Simulation summary

## CoNiSi (Pnma), double counting: fixed, bands: pbesol, kelvin: 600
PBEsol+DMFT at 600 K with a fixed double counting, paramagnetic results
paramagnet's gap by DMFT: 0.0 eV
mass enhancement by DMFT: 1.50
electronic heat capacity coefficient γ by DMFT, per formula unit: 9.5 mJ/(mol K²)
paramagnet's largest lasting local moment along one axis by DMFT: 0.30 μB
largest instantaneous local moment along one axis by DMFT: 1.40 μB

## orthorhombic CsPbBSe$_{3}$ (Pnma), NSP calculation
r2SCAN+rVV10 results
energy of formation: -0.69 eV per atom

## orthorhombic KF (Cmcm), NSP calculation
r²SCAN results
density: 2.77 g/cm³
cohesive energy: 3.73 eV/atom
expt.: KF (Fm-3m): cohesive energy = 175.8 kcal/mol; KF (NaCl type, Fm-3m): density = 2.48 g/cm³ (293 K)

## triclinic Cu$_{2}$Sn$_{2}$O$_{5}$ (P-1)
r2SCAN+rVV10 results
net moment: 0.00 μB per atom

## triclinic CaRuSiSe$_{5}$ (P1)
r²SCAN results
energy of formation: -0.90 eV per atom

## Mn2VS4 (P-1)
r2SCAN+rVV10 results
density: 3.95 g/cm³
energy above competing phases: 12 meV/atom
cohesive energy: 4.54 eV/atom

## (0001) hexagonal La$_{2}$Be$_{2}$GaGe surface (P6$_{3}$mc)
r²SCAN results
surface energy: 1.42 J/m²

## monoclinic In$_{2}$W$_{2}$O$_{5}$ (P2$_{1}$)
r²SCAN results
energy of formation: -1.68 eV per atom

## cubic Lu$_{3}$InC (Pm-3m)
r²SCAN results
mean linear thermal expansion at 300 K in the full quasi-harmonic approximation by r2SCAN: 8.2 10⁻⁶/K
share of the positive part of the expansion at 300 K that modes with a negative Grüneisen parameter cancel, by r2SCAN: 0.00 %

## hexagonal ScCuSi (P-62m)
derived from VASP (r2SCAN) and from the RPA on formation and cohesion (on r2SCAN's orbitals) results
excess of the RPA's formation energy over the functional's: 0.05 eV per atom

## orthorhombic Mo$_{2}$CoNiPt$_{3}$ (Cmcm)
r²SCAN results
remark: the magnetic order is undecided
largest atomic moment: 2.18 μB
magnetisation: 0.00 T
size of the spin polarisation at Fermi level: 0.00 %
lead of parallel spins over the best other order: 0.0 meV per magnetic atom

## BaMg3O4 (Cm)
r²SCAN results
density: 3.84 g/cm³
energy above competing phases: 257 meV/atom
cohesive energy: 4.98 eV/atom

## cubic MoMn (Fd-3m)
PBEsol results
energy of formation: 0.15 eV per atom

## triclinic Fe$_{2}$O(SO$_{4}$)$_{2}$·8H$_{2}$O (P-1)
r2SCAN+U+rVV10 results
largest atomic moment: 3.72 μB
magnetisation: 0.00 T
lead of parallel spins over the best other order: -185 meV per magnetic atom

## Fe7O8 (P-1)
r2SCAN+U, by a search for non-collinear orders results
net moment with spins free to turn: 0.00 μB per formula unit

## rhombohedral Ni$_{3}$InIO$_{8}$ (R-3m)
the spin-polarised Bethe-Salpeter equation (on G0W0's levels from HSE06) results
energy of the lowest d-d exciton by the Bethe-Salpeter equation: 0.80 eV

## trigonal Cr$_{5}$Ge (P-3m1)
r²SCAN results
energy of formation: 0.02 eV per atom

## monoclinic ZrMo$_{2}$O$_{7}$ (C2/c)
r2SCAN+rVV10 results
density: 5.51 g/cm³
energy above competing phases: 60 meV/atom
cohesive energy: 6.37 eV/atom
states at Fermi level: 0.24 per eV per atom

## Be2CON2 (Pmc21)
r²SCAN results
density: 2.84 g/cm³
energy above competing phases: 25 meV/atom
cohesive energy: 5.97 eV/atom

## rhombohedral Lu$_{2}$Cr$_{7}$N$_{9}$ (R-3)
HSE06 results
net moment: 0.00 μB per atom

## Fe3RhSi4 (R3)
r²SCAN results
remark: the magnetic order is undecided
largest atomic moment: 1.26 μB
magnetisation: 0.41 T
size of the spin polarisation at Fermi level: 74 %
lead of parallel spins over the best other order: 3 meV per magnetic atom

## rhombohedral HfFeCu$_{2}$ (R3m)
r²SCAN results
volume: 13.9 Å³ per atom

## monoclinic CoPd$_{5}$Bi$_{4}$Se$_{4}$ (C2)
r²SCAN results
energy of formation: -0.31 eV per atom

## orthorhombic Fe$_{2}$OsO$_{6}$ (Pbcn)
r2SCAN+U results
bulk modulus: 204 GPa

## triclinic Zn$_{4}$CO (P1)
r²SCAN results
density: 5.93 g/cm³
energy above competing phases: 96 meV/atom
cohesive energy: 3.17 eV/atom
states at Fermi level: 0.13 per eV per atom

## cubic V$_{3}$Tc$_{4}$Mn (Im-3m)
r2SCAN+rVV10 results
density: 9.24 g/cm³
energy above competing phases: 8 meV/atom
cohesive energy: 5.94 eV/atom
states at Fermi level: 0.62 per eV per atom

## triclinic Ba$_{3}$RuP$_{3}$ (P-1)
r²SCAN results
energy of formation: -1.10 eV per atom

## Mg2CoRh5B2 (P4/mbm), (310) surface
r²SCAN results
surface energy: 2.12 J/m²

## (001) monoclinic Ag$_{2}$TeS$_{3}$ surface (Cc)
r2SCAN+rVV10 results
surface energy: 0.42 J/m²

## orthorhombic HoTi$_{3}$Sn (Pmma)
r²SCAN results
energy of formation: -0.36 eV per atom

## cubic Co$_{2}$RhSi (F-43m)
r²SCAN results
bulk modulus: 224 GPa

## (111) cubic Hf$_{9}$Zn$_{7}$ surface (Pm-3m)
r²SCAN results
surface energy: 2.00 J/m²